DFT results

According to r2SCAN+rVV10, Zn2GeP2Te (I-4m2) has a shear modulus of 39 GPa and an elastic modulus (E) of 100 GPa.
According to r2SCAN meta-GGA, Ni3P (P-3c1) has a shear modulus of 79 GPa and an elastic modulus (E) of 213 GPa.
At the DFT (PBEsol) level, Ni3Ga2Ge (P-6m2) shows a shear modulus of 75 GPa and an elastic modulus (E) of 193 GPa.
According to r2SCAN meta-GGA, Ir2Pt4InSn (P4/mmm) has a shear modulus of 101 GPa and an elastic modulus (E) of 267 GPa.
At the r2SCAN+rVV10 level, Ga2Te5 (P21/c) shows a shear modulus of 11 GPa and an elastic modulus (E) of 29 GPa.
At the r2SCAN meta-GGA level, HfIr3B4 (P63/m) shows a shear modulus of 112 GPa and an elastic modulus (E) of 295 GPa.
At the r2SCAN+rVV10 level, MgAl2BiSbTe (P3m1) shows a shear modulus of 22 GPa and an elastic modulus (E) of 56 GPa.
According to r2SCAN+U, LiCuO2 (I41/amd) has a shear modulus of 95 GPa and an elastic modulus (E) of 233 GPa.
According to r2SCAN+U, RbCuO (Cmcm) has a shear modulus of 9 GPa and an elastic modulus (E) of 25 GPa.
According to r2SCAN meta-GGA, antiferroelectric Pb2MgWO6 has a shear modulus of 59 GPa and an elastic modulus (E) of 147 GPa.
At the r2SCAN meta-GGA level, TiAl2B6 (P6/mmm) shows a shear modulus of 132 GPa and an elastic modulus (E) of 329 GPa.
According to r2SCAN meta-GGA, Zr3S4 (Pm-3m) has a shear modulus of 64 GPa and an elastic modulus (E) of 164 GPa.
At the r2SCAN+U level, Cd2FeNbO6 (R3) shows a shear modulus of 72 GPa and an elastic modulus (E) of 187 GPa.
According to r2SCAN meta-GGA, GdMn2O5 (Pbam) has a shear modulus of 89 GPa and an elastic modulus (E) of 228 GPa.
At the r2SCAN+rVV10 level, MgAl2Se4 (I-4) shows a shear modulus of 21 GPa and an elastic modulus (E) of 55 GPa.
According to r2SCAN meta-GGA, LiSc3Se4 (I4/mmm) has a shear modulus of 50 GPa and an elastic modulus (E) of 122 GPa.
At the r2SCAN meta-GGA level, Zr2V2C3 (C2/m) shows a shear modulus of 135 GPa and an elastic modulus (E) of 332 GPa.
According to r2SCAN meta-GGA, La6Cu7ScO14 (R-3) has a shear modulus of 29 GPa and an elastic modulus (E) of 79 GPa.
At the r2SCAN meta-GGA level, rock-salt RaSe (Fm-3m) shows a shear modulus of 20 GPa and an elastic modulus (E) of 51 GPa.
At the r2SCAN meta-GGA level, Li3Lu6Ag3Mg20S32 (R32) shows a shear modulus of 49 GPa and an elastic modulus (E) of 120 GPa.
At the r2SCAN meta-GGA level, Zn2CoMn9N12 (P-3m1) shows a shear modulus of 129 GPa and an elastic modulus (E) of 325 GPa.
At the r2SCAN+rVV10 level, Hg2ZnIn6P5S4 (I-4m2) shows a shear modulus of 18 GPa and an elastic modulus (E) of 50 GPa.
According to r2SCAN meta-GGA, BiCl3 (R-3c) has a shear modulus of 11 GPa and an elastic modulus (E) of 29 GPa.
According to r2SCAN+rVV10, Zn3AsI3 (Pmm2) has a shear modulus of 16 GPa and an elastic modulus (E) of 40 GPa.